PET-OMat-S+D3(BJ) (machine-learned potential) predicts that Cs2RbTlCl4 (I4/mmm) (remark: doubtful: the cell and its end members may not have kept one structure) has an excess enthalpy over a mechanical mixture of I4/mmm Rb3TlCl4 and I4/mmm Cs3TlCl4 of 11.05 meV per atom.

PBEsol+D3(BJ) gives CsRb2TlCl4 (I4/mmm) (remark: doubtful: it includes the strain energy of another functional's geometry) an excess enthalpy over a mechanical mixture of I4/mmm Rb3TlCl4 and I4/mmm Cs3TlCl4 of 4.424 meV per atom.